DFT results

DFT-LDA gives Al2PBr (R-3m) (at 0.5 GPa) a D(E) averaged from about 0.2 eV below to about 0.2 eV above E_F of 0.433 states/eV per atom. DFT (PBEsol) predicts that intermetallic MnPdPt2 (#99) has a D(E) averaged from about 0.2 eV below to about 0.2 eV above E_F of 1.173 states/eV per atom, a spin polarization near the Fermi level of 8.56 % and a largest single-site spin moment (m_max) of 3.676 Bohr magnetons. DFT (PBEsol) gives NaCl-type CrC a D(E) averaged from about 0.2 eV below to about 0.2 eV above E_F of 1.025 states/eV per atom and an average band velocity magnitude at E_F of 3.279 10⁵ m/s. r2SCAN+rVV10 predicts that ZnGeSe2 (#99) (on the lattice of SnGeSe2) has a D(E) averaged from about 0.2 eV below to about 0.2 eV above E_F of 0.181 states/eV per atom and an average band velocity magnitude at E_F of 5.254 10⁵ m/s. DFT (PBE) gives a nanosheet of NbPtS4 (niobium platinum sulfide) (+4.8% biaxial strain in its plane) (remark: doubtful: the average over energy may be far from the value at the Fermi level itself, and can even change the other way) a D(E) averaged from about 0.2 eV below to about 0.2 eV above E_F of 0.561 states/eV per atom. DFT (PBE) gives Ta4VC5 (tantalum vanadium carbide) (#139) (+2% uniaxial strain along [100]) a D(E) averaged from about 0.2 eV below to about 0.2 eV above E_F of 0.425 states/eV per atom, a ΔE vs. the undeformed cell of 6.451 meV atom⁻¹ and a uniaxial stress (tension positive) of 9.574 GPa. DFT-LDA predicts that Pd3Ru2NiSi3 (Pm) has a D(E) averaged from about 0.2 eV below to about 0.2 eV above E_F of 0.588 states/eV per atom. r2SCAN meta-GGA predicts that Pt3IrSi4 (platinum iridium silicide) (#6) (+3% biaxial strain in the (001) plane) has a D(E) averaged from about 0.2 eV below to about 0.2 eV above E_F of 0.234 states/eV per atom. PBE+D4 predicts that NaCuGaS3 (sodium copper gallium sulfide) (#44) has a D(E) averaged from about 0.2 eV below to about 0.2 eV above E_F of 0.390 states/eV per atom. SCAN predicts that intermetallic NiCu3Al4 (#123) (+1.5% biaxial strain in the (110) plane) has a D(E) averaged from about 0.2 eV below to about 0.2 eV above E_F of 0.239 states/eV per atom. DFT-LDA gives TiVO4 (titanium vanadium oxide) (#119) (+2.4% biaxial strain in the (001) plane) a D(E) averaged from about 0.2 eV below to about 0.2 eV above E_F of 0.531 states/eV per atom, a spin polarization near the Fermi level of 80.07 %, a largest single-site spin moment (m_max) of 0.578 Bohr magnetons, a ΔE vs. the undeformed cell of 12.85 meV atom⁻¹ and a direction-averaged in-plane stress σ_ip (positive for tension) of 8.316 GPa. DFT (PBEsol) gives Ga3NPAs (#156) a D(E) averaged from about 0.2 eV below to about 0.2 eV above E_F of 0.085 states/eV per atom, a polycrystalline shear modulus in the Voigt-Reuss-Hill approximation of 44.33 GPa, a modulus of elasticity (Hill average) of 114.4 GPa, a C11 of 144.7 GPa, a C12 of 64.30 GPa and a C13 of 51.33 GPa.